Computed values

r2SCAN run on a-InGaZnO4 (cooling rate 270 K/ps), 96 O atoms, defect-free, quenched sample 2 (remark: not checked against measurements; a learned potential made the glass) finished: O 1s XPS binding energy shift from the all-O average (initial-state approximation, mean of the 4 sites bonded to 2 Ga and 1 Zn) = 0.30 eV, initial-state O 1s core-electron binding energy (CEBE) relative to the mean of all O atoms, averaged across the 3 with bonds to 3 Ga = 0.64 eV, O 1s XPS binding energy shift from the all-O average (initial-state approximation, mean of the 3 sites bonded to 1 Ga and 2 Zn) = -0.21 eV, O 1s XPS binding energy shift from the all-O average (initial-state approximation, mean of the 9 sites bonded to 2 In and 1 Ga) = 0.01 eV, O 1s XPS binding energy shift from the all-O average (initial-state approximation, mean of the 3 sites bonded to 2 In and 2 Ga) = 0.28 eV, initial-state ⟨ΔEB⟩ for O 1s (5 sites coordinated by 2 In, 1 Ga and 1 Zn, relative to ⟨EB⟩ of all O sites) = 0.18 eV